Simulation summary

titanium arsenide (TiAs) [P6_3/mmc, No. 194], with the lattice vectors of TiS by PBEsol → mean nearest-neighbour distance 2.450 Å, mean distance d_avg of the 6 nearest atoms from the As site 2.450 Å
WTaC2 [Imm2, No. 44], with the lattice vectors of WMoC2 by PBEsol → mean nearest-neighbour distance 2.158 Å, mean distance d_avg of the 6 nearest atoms from the Ta site 2.195 Å